First-principles data

| crystal | symmetry | case | method | remark | result |
|---|---|---|---|---|---|
| Σ3 (112)[1-10] symmetric tilt grain boundary of CsCl-structured RuAl with substitutional Sn on Al sites | - | GB solute coverage = 4.59 atoms nm⁻² | LAK + Landauer transport | the same calculation in r2SCAN missed its lab check on pure metals' clean boundaries; the functionals differ widely on the added resistance; may not be converged | solute-induced increase in specific grain boundary resistance -0.012 fΩ m²; ASR (area-specific resistance) 0.685 fΩ m²; mean reflection coefficient for electrons 48.3 %; ballistic Landauer conductance per unit area 0.7054 ×10¹⁵ S/m² |
| Si at the Ir/SiO<sub>2</sub> coincidence phase boundary, (111) plane of Ir against the O-terminated (0001) plane of α-quartz SiO<sub>2</sub> | - | 1 solute per 0.83 nm², 13:4 surface unit cell match, twist angle 13.9°, SiO<sub>2</sub> strain -0.4% and -0.4% | RPBE | the same calculation in r2SCAN missed its lab check; an idealized interface, with no sites tried inside the SiO2; the partner has distorted; a lower, rearranged form isn't counted; the fracture surfaces are metastable; the bare oxygen-rich face may have a lower form | Rice-Wang change in work of separation per solute atom, solute on the Ir fracture surface (negative if embrittling) 1.81 eV |
| H<sub>3</sub>O⁺-assisted Ge–O cleavage by aqueous HF in GeF<sub>3</sub>-OSiH<sub>3</sub> (a cluster model of oxidized SiGe) | - | 1 M pre-complexed etchant, +3 explicit H2O, associative route | LC-ωPBE-D3(BJ)/SMD//B3LYP-D4 | this method missed its lab check; in ωB97M-V/SMD it lies below a neighboring minimum, so is no barrier from that side | Gibbs energy ΔG of transition state 3 (hydrogen transfer step) with respect to infinitely separated reactants at 25 °C -18.9 kJ/mol |
| reaction SnCl<sub>3</sub>(O<sub>2</sub>CH)(g) + e⁻ → SnCl<sub>2</sub>(O<sub>2</sub>CH)⁺(g) + Cl⁻(g) + e⁻ | - | - | ωB97M-V//ωB97X-D3(BJ) | not checked against measurements | thermochemical threshold at 0 K 7.83 eV |
| an isolated pair of neutral Cl and Rb atoms | - | lowest electronic state found, spin-unrestricted | scalar-relativistic r2SCAN | - | expectation value of the S² operator with the atoms 0.2 Å apart 0.00; expectation value of the S² operator with the atoms 0.25 Å apart 0.00; expectation value of the S² operator with the atoms 0.3 Å apart 0.00; expectation value of the S² operator with the atoms 0.35 Å apart 0.00; expectation value of the S² operator with the atoms 0.4 Å apart 0.00; expectation value of the S² operator with the atoms 0.45 Å apart 0.00 |
| F–Rh pair (neutral atoms, isolated) | - | head-on approach along the lowest potential curve found, at the stated c.m. energy | scalar-relativistic PBE0 | not checked against measurements | r<sub>min</sub>(E = 1000 eV) 0.4646 Å; r<sub>min</sub>(E = 3000 eV) 0.3034 Å |
| HBr adsorbed on Mo(110) with an Br precoverage of 6.2 nm⁻² | - | cell cross-section 1.12 nm^2 | optB88-vdW//rev-vdW-DF2 | the same calculation in rev-vdW-DF2 missed its lab check on clean surfaces | ΔE<sub>ads</sub> (negative for stable adsorption) -0.49 eV; weakening of adsorption relative to the clean surface (positive if weaker) 0.01 eV |
| amorphous multicomponent oxide with In, Ga and Zn cations in a mole ratio of 4:2:3 | - | Ga atom (bonded to 4 O; 3.92 Å from the defect) at an O vacancy (charge 0; the missing O was bonded to 3 In; nearest metals In at 1.6 Å, In at 2.0 Å, In at 2.2 Å, Ga at 3.0 Å and Zn at 3.2 Å) | HSE06 on r2SCAN geometries | such values missed their lab check; a learned potential made the glass | C_Q (e²qQ/h) of ⁷¹Ga 23.5 MHz |
| the aqueous oxidation of the Ge-Ge bond of GeH2(GeH3)-GeH3 (a cluster model of germanium) by H2O2 with HF | - | 3 further explicit waters, etchant at 1 mol/L, its parts already together, one-step oxidation | LC-ωPBE-D3(BJ)/SMD//B3LYP-D4 | this method missed its lab check | G<sub>rel</sub> of the reactant complex (RC) at 25 °C, with the infinitely separated reactants set to zero 16.7 kJ/mol; Gibbs energy of the transition state relative to the separated reactants (2 Ge-O bonds form, Ge-Ge breaks, O-O breaks and H transfer, 25 °C) 196.3 kJ/mol; relative free energy of the product complex (PC) at 25 °C, with the sum of the isolated reactants set to zero -336.1 kJ/mol |
| Sc(CH<sub>3</sub>)Br<sub>2</sub> adsorbed on the Al/Sc-terminated Al<sub>3</sub>Sc(111) surface | - | - | rev-vdW-DF2 | - | C–H bond length in the adsorbate 1.11 Å |
| TiBr<sub>4</sub> on the 2×1 Si(100) surface, each dimer half OH- and half H-terminated, with the OH ends all on one side of the row | - | molecularly adsorbed at 0.85 per nm² | HSE06-D3//r2SCAN+rVV10 | not checked against measurements | binding energy to the surface (negative if bound) -1.06 eV |
| fcc Cu(111) / bcc Mo(110) junction | - | from bottom to top, interface supercell of 11:9 surface cells, strain no more than 1%, close-packed rows 5° off those of the crystal before | PBEsol | the same calculation in r2SCAN missed its lab check; an idealized interface | W<sub>ad</sub> of the Cu/Mo interface with Cu below 3.84 J m-2 |
| Cl-atom loss on electron ionization of gaseous Hf(SiH<sub>3</sub>)Cl<sub>3</sub> (products: Hf(SiH<sub>3</sub>)Cl<sub>2</sub>⁺ + Cl + 2 e⁻) | - | - | r2SCAN-D4//ωB97X-D3(BJ) | not checked against measurements | thermochemical threshold at 0 K 12.78 eV |
| amorphous SiO<sub>2</sub> surface bearing 4.1 OH groups per nm² | - | reaction Ru(tmm)(CO)3 → Ru(tmm)(CO)2* + CO (Ru(tmm)(CO)3 = tricarbonyl(trimethylenemethane)ruthenium) at a full inhibitor layer of trimethoxy(propyl)silane (bound by Si(nPr)(OMe)3 + H* → SiC5H13O2* + CH4O; 2.8 per nm²), less one molecule per cell,, 1.45 nm² supercell, gas pressure 10 Pa | transition-state theory on rev-vdW-DF2//r2SCAN+rVV10 | not checked against measurements; an unconfirmed saddle; one patch of a glass that a learned potential made; the slab has a lower form; with estimated vibrations | Arrhenius activation energy for reaction from the adsorbed state (250 °C) 1.93 eV; log10 of the first-order rate constant for reaction of the adsorbed species, in s⁻¹, at 250 °C -6.6; log10(k<sub>rev</sub>/s⁻¹) at 250 °C 8.9; log10 of the reaction probability at 250 °C -17.9 |
| clean tungsten (110) surface | - | reaction [Cl]* + Hf(NMe2)4 → NMe2* + [Cl]Hf(NMe2)3 (Hf(NMe2)4 = tetrakis(dimethylamido)hafnium) at a full inhibitor layer of chlorotrimethylsilane (bound by SiMe3Cl → SiC3H9* + Cl*; 2.0 per nm²), simulation cell cross-section 1.48 nm² | rev-vdW-DF2//r2SCAN+rVV10 | not checked against measurements | energy change of reaction from isolated reactants to adsorbed products -0.35 eV; ΔE, separated reactants → separated products 0.39 eV |
| clean (100)-oriented TiN surface | - | reaction Ru(EtCp)2 → C14H17Ru* + H* (by C-H scission, with the H going to the surface's N; Ru(EtCp)2 = bis(ethylcyclopentadienyl)ruthenium), 1.16 nm² supercell, gas pressure 10 Pa | transition-state theory on rev-vdW-DF2//r2SCAN+rVV10 | this method missed its lab check on sticking probabilities; crowded by its periodic images; its electronic state is in doubt; the product can fall back, so it assumes a further step that takes 1 s; with estimated vibrations | log10 of the net turnover frequency in s⁻¹ at 150 °C, neglecting competing reactions -13.3; log10 of the net turnover frequency in s⁻¹ at 250 °C, neglecting competing reactions -13.5; log10 of the net turnover frequency in s⁻¹ at 350 °C, neglecting competing reactions -13.6; log10 of the net turnover frequency in s⁻¹ at 450 °C, neglecting competing reactions -13.7 |
| amorphous multicomponent oxide with In, Ga and Zn cations in a mole ratio of 1:1:4 | - | O atom (bonded to 2 In, 1 Ga and 1 Zn; 3.99 Å from the defect) at an O vacancy holding one H (charge +1; as H on metal; the missing O was bonded to 1 In and 3 Zn; nearest metals Zn at 1.9 Å, Zn at 1.9 Å, Zn at 1.9 Å, In at 2.4 Å and Zn at 3.4 Å) | HSE06 on r2SCAN geometries | such values missed their lab check; a learned potential made the glass | ¹⁷O quadrupolar coupling constant C_Q 1.79 MHz |
| a-GaZnO (Ga:Zn = 5:1) | - | H atom (neighbours Ga at 1.68 Å (which has 4 O), Ga at 1.97 Å (5 O); nearest O at 2.40 and 2.46 Å) at interstitial H (charge -1; as H on metal; nearest metals Ga at 1.7 Å, Ga at 2.0 Å, Ga at 2.5 Å, Zn at 2.9 Å and Ga at 3.1 Å) | LAK on r2SCAN geometries | such values missed their lab check, which had only other elements; a learned potential made the glass; usually not the lowest form at this charge | ²H quadrupole coupling C_Q (eQV_zz/h) 0.049 MHz; asymmetry η<sub>Q</sub> of the quadrupole coupling tensor 0.58 |
| LuPdSn | P-62m | r2SCAN structure | HSE06 + Boltzmann transport with a constant mean free path | the same calculation in r2SCAN missed its lab check; so anisotropic that a polycrystal's value can lie far from the mean | normal Hall coefficient at 295 K (low field along a, negative for n-type conduction) 1.12 ×10⁻¹⁰ m³/C; R<sub>H</sub> (ordinary, B → 0, B ∥ c, T = 295 K, negative if electron-like) 26.3 ×10⁻¹⁰ m³/C; low-field ordinary Hall constant at 295 K, averaged over field directions (positive if hole-like) 9.53 ×10⁻¹⁰ m³/C |
| InGaZnO<sub>4</sub> (amorphous, low density, 5.53 g/cm³) | - | Ga atom (bonded to 5 O; 3.72 Å from the defect) at interstitial H (charge -1; as H on metal; nearest metals Zn at 1.6 Å, Zn at 1.7 Å, In at 2.3 Å, Ga at 3.3 Å and Zn at 3.5 Å) | LAK on r2SCAN geometries | such values missed their lab check; a learned potential made the glass; usually not the lowest form at this charge | C_Q (e²qQ/h) of ⁷¹Ga -19.5 MHz |
| gallium(III) antimonide | - | Si<sub>Sb</sub> center, charge -1, defect conc. 1E20 cm-3, w/o free-carrier scattering | r2SCAN + T-matrix and Boltzmann transport | this method missed its lab check on dopants that give free carriers; the defect's scattering is probably a little low | average phonon-defect scattering rate at 0.5 THz due to force-constant changes only 0.0023 ns⁻¹; average phonon-defect scattering rate at 1 THz due to force-constant changes only 0.090 ns⁻¹; average phonon-defect scattering rate at 1.5 THz due to force-constant changes only 2.8 ns⁻¹; average phonon-defect scattering rate at 2 THz due to force-constant changes only 9.8 ns⁻¹; average phonon-defect scattering rate at 3 THz due to force-constant changes only 0.36 ns⁻¹ |
| amorphous Al2SiO5 | - | one N2 molecule, at one cell's lowest site, centred 2.6 Å from the nearest atom of the undisturbed glass, closest contact N to O 2.67 Å | PBE0-D3(BJ) on r2SCAN+rVV10 geometries | not checked against measurements; a learned potential made the glass | ΔE<sub>sol</sub> (free gas → dissolved state, negative if exothermic) 0.13 eV |
| aluminium | Fm-3m | [11-2]-oriented open step edge on the (111) face, non-reconstructed (465) vicinal slab, 1 ML step height, 14.2 Å terrace width | RPBE on rescaled PBEsol geometries | the same calculation in r2SCAN+rVV10 missed its lab check | step formation energy E<sub>step</sub> per unit cell along the step 379 meV; step energy per unit length 76.2 meV/Å |
| adlayer of O atoms on Mo/Si-terminated t-MoSi<sub>2</sub>(110) | - | cell cross-section 1.25 nm^2 | harmonic free energies on RPBE//rev-vdW-DF2 | not checked against measurements; rough, and ignores reactions; a lower bound, as no denser layer was counted | thermodynamic equilibrium coverage (T = 200 °C, p = 10 Pa O<sub>2</sub>) 16.8 per nm²; thermodynamic equilibrium coverage (T = 300 °C, p = 10 Pa O<sub>2</sub>) 16.8 per nm²; thermodynamic equilibrium coverage (T = 400 °C, p = 10 Pa O<sub>2</sub>) 16.8 per nm² |
| reaction of Ga(CH<sub>3</sub>)<sub>3</sub> with HI to form Ga(CH<sub>3</sub>)<sub>2</sub>I and CH<sub>4</sub> in the gas phase | - | - | ωB97X-D3(BJ) | - | 298 K reaction entropy at 1 bar -8.2 J/(mol K); change in zero-point energy on reaction 13.6 kJ/mol |
| a free-standing (010) film of 8 cation layers cut from polar orthorhombic (Pmn21) HfO2 | - | indexed on a 3.4 × 5.1 × 3.8 Å cell, bare | r2SCAN+rVV10 | not checked against measurements; it may have no barrier to the lower form; only metastable | polar displacement ratio u<sub>mid</sub>/u<sub>bulk</sub> (mid-film component along u<sub>bulk</sub>) 59 %; magnitude of the in-plane cation–anion polar displacement at the film center 0.186 Å; mid-film cation–anion polar displacement (out-of-plane magnitude) 0.002 Å |
| bare Ru(0001) | - | reaction Ru(dmbd)(CO)3 → Ru(dmbd)(CO)2* + CO* (Ru(dmbd)(CO)3 = tricarbonyl(2,3-dimethylbutadiene)ruthenium) at a full inhibitor layer of bis(dimethylamino)dimethylsilane (bound by SiMe2(NMe2)2 → SiC6H17N2* + ½ H2; 1.9 per nm²), less one molecule per cell,, 1.57 nm² cell, gas at 10 Pa | transition-state theory on rev-vdW-DF2//r2SCAN+rVV10 | not checked against measurements; with estimated vibrations | Arrhenius activation energy for reaction from the adsorbed state (250 °C) 0.25 eV; log10 of the first-order rate constant for reaction of the adsorbed species, in s⁻¹, at 250 °C 10.7; log10(k<sub>rev</sub>/s⁻¹) at 250 °C 10.3; log10(r<sub>fwd</sub> / s⁻¹) per site at 250 °C, reverse reaction neglected 4.1 |
| CF3C(O)2CHC(CF3)O adsorbed on Rh(211) | - | - | rev-vdW-DF2 | - | nearest surface Rh distance from adsorbate O 2.10 Å; nearest surface Rh distance from adsorbate C 2.08 Å; longest O–C bond in the adsorbed species 1.42 Å; longest carbon-carbon bond length in the adsorbate 1.57 Å; longest C–F bond in the adsorbed species 1.36 Å |
| beta-trisilicon tetranitride | - | V<sub>N</sub>–Ge<sub>Si</sub> complex, nitrogen site having 3 silicon neighbours, mean distance 1.73 Å, excess of spin-up over spin-down worth 0 μB at charge +3 and 1 μB at charge +2 | HISS | one charge is never the lowest (negative U); one vibration describes it poorly; such values missed their lab check | electron–phonon coupling strength (Huang–Rhys factor) in charge state +3, from the geometry of charge state +2 84; effective phonon energy at charge +3, +3/+2 configuration coordinate 18 meV; electron–phonon coupling strength (Huang–Rhys factor) in charge state +2, from the geometry of charge state +3 79; effective phonon energy at charge +2, +3/+2 configuration coordinate 27 meV; PL band width W(0 K) for electron capture by the +3 state 0.52 eV |
| TaC–monoclinic HfO<sub>2</sub>–TaC junction with all three layers (001)-oriented | - | Hf atom (bonded to 4 O at 1.88 to 2.28 Å and 1 Ta at 3.08 Å; 3.0 Å into the monoclinic HfO2(001) from the electrode's outer plane) in a stack | r2SCAN ΔSCF | atoms' shifts narrowly missed their lab check; one small model of the interface; the oxide's binding energies are probably too high | ΔBE (Hf 4f, Fermi-referenced solid minus vacuum-referenced HfF<sub>4</sub> gas) -9.22 eV |
| gas-phase dissociative electron attachment e⁻ + Ga(O)Me → GaO⁻ + CH3 | - | - | ωB97M-V//ωB97X-D3(BJ) | not checked against measurements | thermochemical threshold at 0 K 0.36 eV |
| gas-phase dissociative electron attachment e⁻ + Mo(O)EtCl → Mo(O)Et + Cl⁻ | - | - | r2SCAN-D4//ωB97X-D3(BJ) | not checked against measurements; a ground state's spin is unsure | thermochemical threshold at 0 K 0.99 eV |